{"formula": "PtSe2/CuBiP2Se6 heterostructure (monolayer on polar monolayer)", "case": "√3×√3 on 1×1 cells, rotated by 30°, the polar layer strained to fit, the polar layer's dipole away from PtSe2, which lies on its side without the Cu", "xc": "r²SCAN+rVV10", "remark": "not checked against measurements", "E_CBM(PtSe2) − E_vac(below the polar layer) [eV]": -3.997}